First-principles data

CoCu8 (space group I4/mmm, no. 139); PET-OMat-S (machine-learned potential); bulk modulus 147 GPa
Zr3Mn2Pd (space group P4/mmm); SevenNet-0 (machine-learned potential); bulk modulus 176 GPa
Mo6IrCu (space group Pm-3, no. 200); DFT-PBEsol; bulk modulus 280 GPa
CsAsN2 (space group Fd-3m, no. 227); DFT-PBEsol; bulk modulus 113 GPa
Co5PtCu6 (space group P-62m, no. 189); EAM (force field); bulk modulus 157 GPa
WRuSi2 (space group P-6m2, no. 187); DFT-PBEsol; bulk modulus 226 GPa
TaMoRu3Rh3 (space group P-6m2, no. 187); PET-OMAD-S (machine-learned potential); bulk modulus 282 GPa
LaCoAl5 (space group P4/mmm, no. 123); DFT-PBEsol; bulk modulus 90 GPa
YSc3Al4Ge4 (space group Cm, no. 8); PET-MAD-S 1.6 (machine-learned potential); bulk modulus 91 GPa
SrPd2In (space group P6_3/mmc, no. 194); DFT-PBEsol; bulk modulus 49 GPa
Cd2Sn3O8 (space group C2/m, no. 12); DFT-PBEsol; bulk modulus 112 GPa
ordered Mg0.5Cd0.25Zn0.25O (space group P-4m2, no. 115); DFT-PBEsol; bulk modulus 123 GPa
Ba4Sn3GeO12 (space group P1); MACE-MPA-0 (machine-learned potential); bulk modulus 51 GPa
Sr2ZnPBi (space group P2_1/m, no. 11); DFT-PBEsol; bulk modulus 34 GPa
RbAuF6 (space group R-3m); optPBE-vdW; bulk modulus 22 GPa
Pb6GeSn5 (space group P3m1, no. 156); PET-MAD-S 1.6 (machine-learned potential); bulk modulus 37 GPa